Calculated properties

compound, symmetry, case, functional, remark, result
low-density a-InGaZnO4 (ρ = 5.24 g/cm³), -, "In atom (neighbours O at 2.03, 2.03, 2.13, 2.27 and 2.35 Å; nearest metal Zn at 3.08 Å; 3.29 Å from the defect) at an O vacancy holding one H (charge 0; as H on metal; the missing O was bonded to 2 In and 1 Ga; nearest metals Ga at 2.0 Å, In at 2.3 Å, In at 2.9 Å, Ga at 3.0 Å and In at 3.5 Å)", HSE06 on r2SCAN geometries, not checked against measurements; a learned potential made the glass; it may ionize in a larger cell; this method's Ga and In couplings were 30 to 70% too small in two measured radicals; the isotropic part lacks core polarization; this form is never the stable one in HSE06, isotropic hyperfine constant A_iso of ¹¹⁵In 330 MHz; ¹¹⁵In hyperfine interaction along the principal axis of weakest coupling 323 MHz; middle eigenvalue of the In-115 hyperfine matrix (ordered by magnitude) 324 MHz; principal value of A(¹¹⁵In) with the largest magnitude 342 MHz
Ta-Al compound TaAl3, "I4/mmm, no. 139", "D0₂₂ structure, uniaxial strain (not stress) normal to (110), lateral lattice constrained", r2SCAN meta-GGA, -, deformation energy ΔE at 18% strain in tension 316.2 meV/atom; deformation energy ΔE at 21% strain in tension 396.5 meV/atom; deformation energy ΔE at 24% strain in tension 476.7 meV/atom; deformation energy ΔE at 27% strain in tension 555.1 meV/atom
wurtzite AlN, "P63mc, no. 186", "nearest-neighbor Ca(Al)–v(Al) pair, total magnetic moment 2 μB for q = -2 and 1 μB for q = -3, metastable configuration at q = -2", r2SCAN meta-GGA, "the pair isn't bound at some charges; from an extrapolated curve; such barriers missed their lab check, and real ones can be far lower", "Eb,n (classical, CC diagram, q = -2 before capture) 1.96 eV"
CH2C(O)CCHC/Ir(100) adsorption system, -, -, rev-vdW-DF2, -, minimum adsorbate–surface C–Ir distance 1.95 Å; minimum adsorbate–surface O–Ir distance 2.07 Å; longest C-C bond length in the adsorbate 1.49 Å; C–H bond length in the adsorbate 1.09 Å; C–O bond length in the adsorbate 1.32 Å
"Ge(100)-(2×1), with one H on each dimer atom", -, "etch step I(g) → I (on its neighbour Ge), with the surface's Ge-Ge (the named bond) parted, and Ge-H formed (the first reaction of I• near the Ge-Ge dimer bond of (*Ge)2(*GeH)GeI), 1.28 nm² cell", r2SCAN+rVV10, not checked against measurements; the radical is already chemically bound; without the halogen atom's spin-orbit coupling, "pre-reaction adsorption energy, negative for a bound state -0.84 eV"
CoCp(CO)2 adsorbed on Co/Si-terminated CoSi(100) precovered with 1.9 (Cp) per nm², -, 1.56 nm² cell, r2SCAN+rVV10//rev-vdW-DF2, the same calculation in rev-vdW-DF2 missed its lab check on clean surfaces; the energy of spin polarization is rev-vdW-DF2's; an adsorbed state may be short-lived; the slab's lower magnetic state isn't used, "adsorption energy E_ads (negative = bound) -2.32 eV; E_ads − E_ads(clean surface), positive if weaker 0.17 eV"
amorphous Ga-Zn-O with Ga:Zn = 1:2, -, "O atom (bonded to 1 Ga and 3 Zn; 2.74 Å from the defect) at interstitial H (charge -1; as H on metal; nearest metals Zn at 1.6 Å, Zn at 1.7 Å, Zn at 2.0 Å, Zn at 2.7 Å and Zn at 3.4 Å)", HSE06 on r2SCAN geometries, such values missed their lab check; a learned potential made the glass; usually not the lowest form at this charge, nuclear quadrupole coupling constant C_Q of ¹⁷O -3.23 MHz
gaseous BMe2(StBu), -, name: (tert-butanethiolato)dimethylborane, binary-encounter-Bethe (BEB) theory on G0W0 levels//ωB97X-D3(BJ), not checked against measurements, total EI cross section (70 eV) 24.3 Å²; total EI cross section (100 eV) 23.3 Å²; total EI cross section (200 eV) 18.0 Å²; total EI cross section (500 eV) 10.4 Å²; total EI cross section (1000 eV) 6.22 Å²
bare HfO2(-111) in the monoclinic phase, -, "reaction Si2H6 → SiH3* + SiH3* (dissociative adsorption), computational cell spanning 1.31 nm^2", RPBE//r2SCAN+rVV10, r2SCAN+rVV10 missed its lab check on barriers; a barrierless path may exist; a higher saddle may lie on the way, "forward barrier, largest rise from a minimum to a saddle point 0.33 eV; transition-state energy relative to the separated reactants 0.74 eV; reverse activation energy (largest rise from a minimum to a saddle point) 0.77 eV; effective barrier (largest climb from any state to a later one along the reaction path) 0.74 eV"
zircon (ZrSiO4), -, "He(i), in the lowest-energy configuration along its migration path", DFT (PBEsol), not checked against measurements, defect relaxation volume for q = 0 2.3 Å3
"the aqueous conversion of [Zr(C6H12NO3)(OH)(H2O)] (distorted octahedral, singlet, ligand bound by 3 alcohol O and 1 amine N) to [Zr(C6H13NO3)(OH)2] (octahedral, singlet, ligand bound by 2 alcohol O, 1 alcohol OH and 1 amine N, protonated at coordinated alcohol O)", -, "balanced by liquid water; ligand, in any protonation state: triethanolamine", r2SCAN-D4/SMD//B3LYP-D4 with no outer waters, not checked against measurements, standard Gibbs energy change at 25 °C -7.1 kJ mol⁻¹
C, "Fd-3m, no. 227", "nearest-neighbor Al(C)–Si(C) pair, ground-state configuration in each charge state", DD-r2SCAN, the pair may not be bound, "charge-state transition level (+1/0) referenced to the VBM 2.83 eV; shift per unit pressure of the (+1/0) defect level measured from the valence band edge, ET − EV 16 meV/GPa; pressure coefficient of the (+1/0) transition level relative to the conduction band, as depth below the CBM -10 meV/GPa"